Compound, Symmetry, System, Theory, Remark, Result
clean GaN(10-10) surface, -, "ordered monolayer of the carboxylic acid C7H6O2 (R-COOH → RCOO* + H*, R = phenyl, H* on a surface anion), 2.43 molecules per nm², 2 per cell", r2SCAN+rVV10 on rev-vdW-DF2 geometries, this kind of calculation missed its lab check; such changes were mostly too negative, "change in work function on coating (the step in the vacuum level, with no band bending) -1.31 eV"
adsorbate-free Ru(0001), -, "C atom (bonded to 2 H, N and C; one of 8 alike) of intact adsorbed Hf(NEt2)4, coverage 0.63 per nm²", PBEsol ΔSCF on r2SCAN+rVV10 geometries, not checked against measurements, "core-level C 1s binding-energy shift (relative to C bonded to 2 H, N and C in gaseous Hf(NEt2)4, a mean over 8 such atoms, after adding the adsorbate-free surface's work function) -0.02 eV"
AlAs, F-43m, "recoiling Al atom, bonded to 4 As, 144-atom cell at 0 K, kicked along [-1 -0.72 0.65], 11° from pointing at a bonded neighbour, on a line that passes 0.5 Å from the As atom 2.4 Å ahead", r2SCAN molecular dynamics, not checked against measurements; from the kinematics of one head-on collision with a free atom, minimum Xe ion energy to give the threshold recoil (for any lasting damage) 38.2 eV; minimum electron energy to give the threshold recoil (for any lasting damage) 219 keV
"H3O⁺-promoted hydrolysis in water of the Sn-O bond in SnF3-OSi(OH)3, a cluster model of tin silicate", -, "3 further explicit waters, etchant at 1 mol/L, hydrolysis", r2SCAN-D4/SMD//B3LYP-D4, "this method missed its lab check; the metal has fewer neighbors than in many solids, so may react far more easily than its film; the metal may hold too few waters; ωB97M-V's barriers on metals are below measured ones; forms with a further bridge, which can be much lower, were left out", "Gibbs energy barrier at 25 °C (largest rise from the reactants or any minimum reached first) 50.6 kJ/mol; log10 of the Eyring rate per bond in s⁻¹ (25 °C, 1 mol/L of etchant) 3.9"
MgO, "Fm-3m, cubic", "B–vacancy complex (B_Mg–Va_O), charge 0, Cs symmetry", RPBE at r2SCAN's lattice, -, mean distance from B to 2 O neighbours (for the defect's B) 1.524 Å
alpha-cristobalite SiO2 (101) surface carrying 4.9 × 10¹⁴ single silanols/cm², -, "band of the O-H stretch of weakly hydrogen-bonded OH bonded to Si (the lower in wavenumber of 2 such; one mode per cell) at the reacting site after the step Mg-O-H* + HfCl4 → Mg-O-HfCl3* + HCl (earlier: MgCp2 binds at O-H and loses Cp as CpH, then H2O replaces the grafted group's Cp with OH, releasing CpH), 1.6 nm² cell", rev-vdW-DF2, such values missed their lab check in r2SCAN+rVV10; the product may have lower forms, harmonic wavenumber 3534 cm-1
amorphous Ga2O3, -, "O atom (bonded to 4 Ga; 2.61 Å from the defect) at an O vacancy holding one H (charge -1; as H on metal; the missing O was bonded to 3 Ga; nearest metals Ga at 1.4 Å, Ga at 1.5 Å, Ga at 2.6 Å, Ga at 2.8 Å and Ga at 3.4 Å)", LAK on r2SCAN geometries, such values missed their lab check; a learned potential made the glass; the structure isn't a minimum in HSE06; metals trap two of the electrons, quadrupole coupling C_Q of ¹⁷O 2.80 MHz
"hydroxylated monoclinic (-111) HfO2 with surface densities of 2.3 × 10¹⁴ cm⁻² terminal OH, 2.3 × 10¹⁴ cm⁻² bridging OH and 2.3 × 10¹⁴ cm⁻² H2O", -, "surface Hf atom (bonded to 7 O, and to O of the adsorbate; 2.3 Å below the adsorbate-free surface's top heavy atom) beside adsorbed atomic O, coverage 0.76 per nm²", HSE06 ΔSCF on r2SCAN+rVV10 geometries, "its lab check passed, but had no case like this; less sure for a transition metal in a compound", core-level Hf 4f7/2 binding-energy shift (relative to the substrate's own line) 0.31 eV
"ZrO2(-111) (monoclinic, fluorinated surface, 18.0 F/nm²)", -, "reaction Zr* + 4 F* + CO(g) → Zr vacancy + ZrF4(CO)(g) at a top Zr atom (originally bonded to 6 F; already out on the surface, 6.4 Å from its lattice site), in a rebuilt form of the surface, 1.33 nm² cell", HSE06-D3(BJ)//r2SCAN+rVV10, "not checked against measurements; the surface has many rebuilt forms, and lower ones may exist; the surface is metastable, as it has a lower form", overall reaction energy per atom removed 2.16 eV
otherwise hydrogen-covered germanium (110) surface, -, "reaction GeH3SiH3(g) → GeH3* + SiH3* (dissociative adsorption) at two bonded surface atoms (bare Ge and bare Ge), 1.36 nm² cell", transition-state theory on HSE06-D3(BJ)//r2SCAN+rVV10, r2SCAN+rVV10 missed its lab check on barriers; a lower path may exist, "log10 of the rate of crossing the barrier in s⁻¹ (from the gas at 1 Torr, per free site, 300 °C) 1.3; log10 of the rate of crossing the barrier in s⁻¹ (from the gas at 1 Torr, per free site, 400 °C) 1.3; log10 of the rate of crossing the barrier in s⁻¹ (from the gas at 1 Torr, per free site, 500 °C) 1.3; log10 of the rate constant of crossing the barrier in s⁻¹ (from the adsorbed state, 300 °C) 7.2; log10 of the rate constant of crossing the barrier in s⁻¹ (from the adsorbed state, 400 °C) 7.9; log10 of the rate constant of crossing the barrier in s⁻¹ (from the adsorbed state, 500 °C) 8.4"
an O vacancy near the interface of amorphous La2O3 on amorphous SiO2, -, "6.1 Å into the amorphous La2O3 from interface 1, at a site bonded to 4 La", TASK, one site in one model; includes a wider rearrangement of the stack; the same calculation in HSE06 missed its lab check, transition level above valence band of amorphous La2O3 (0/-1) 3.48 eV
hydrolysis of Ge(SiH3)3–SiH3 (a cluster mimicking SiGe) at the Ge–Si bond promoted by H3PO4(aq), -, "3 further explicit waters, etchant at 1 mol/L, direct path with no adduct", r2SCAN-D4/SMD//B3LYP-D4, this method missed its lab check; the change with temperature is unreliable; ωB97M-V's barriers for Ge and SiGe are far above those from measured etch rates, "log10 of the Eyring rate per bond in s⁻¹ (80 °C, 1 mol/L of etchant) -16.9; log10 of the Eyring rate per bond in s⁻¹ (160 °C, 1 mol/L of etchant) -13.0"
Si, "P6_3/mmc, hexagonal", "hexagonal-diamond structure, in tension along [10-10], other stresses relaxed", r²SCAN, -, distance between the Si-Si neighbours that the load stretches most (at 12.5% tensile strain) 2.542 Å; distance between the Si-Si neighbours that the load stretches most (at 15% tensile strain) 2.589 Å; distance between the Si-Si neighbours that the load stretches most (at 17.5% tensile strain) 2.641 Å; distance between the Si-Si neighbours that the load stretches most (at 20% tensile strain) 2.689 Å; distance between the Si-Si neighbours that the load stretches most (at 22.5% tensile strain) 2.729 Å; distance between the Si-Si neighbours that the load stretches most (at 25% tensile strain) 2.777 Å
amorphous GeO2, -, "reaction Ge-O + NH3 → Ge-NH2 + H-O of one molecule with one Ge-O bond, at one 1.77 Å bond picked as typical, with the attacked Ge bonded to 4 O, and the leaving O to 2 Ge at an angle of 113° to the bond", transition-state theory on r2SCAN+rVV10, "not checked against measurements; a learned potential made the glass; other bonds change too; includes the molecule's move from another atom, where it may react more easily; the attacked bond doesn't fully break; no tunnelling or back reaction", "log10 of the prefactor in s⁻¹ (including the zero-point term, 25 °C) 13.6; log10 of the rate constant in s⁻¹ (once the molecule is beside the bond, 400 °C) -2.9; log10 of the prefactor in s⁻¹ (including the zero-point term, 400 °C) 12.9; log10 of the rate constant in s⁻¹ (once the molecule is beside the bond, 900 °C) 3.6; log10 of the prefactor in s⁻¹ (including the zero-point term, 900 °C) 12.7"
zinc-blende GaAs, "F-43m, cubic", "Pd substituting for Ga (Pd_Ga), net spin 2 μB at charge +1 and 3 μB at charge 0", DD-r2SCAN, the spin is unsure, transition level above valence band (+1/0) 0.13 eV; transition level below conduction band (+1/0) 1.21 eV
an As vacancy near the interface of HfO2 on Ga-terminated GaAs(001), -, "1.8 Å into the GaAs from interface 1, the upper cation-terminated (001) face of GaAs against HfO2, at a site bonded to 4 Ga", HSE, one site in one model; one charge is only metastable; includes a wider rearrangement of the stack; not converged with the cell's size; this method missed its lab check, transition level above valence band of GaAs (-1/-2) 1.70 eV; transition level below conduction band of GaAs (-1/-2) -0.45 eV; transition level above valence band of amorphous HfO2 (-1/-2) 3.87 eV; transition level below conduction band of amorphous HfO2 (-1/-2) 1.68 eV